Computed values

Fr₂TlRhF₆ (Fm3̄m), (110)-oriented surface, 9.8 Å thin film by DFT-HSE06 → mean nearest-neighbour distance 2.260 Å, film thickness (nucleus to nucleus) 9.093 Å, minimum distance between any two atoms 1.957 Å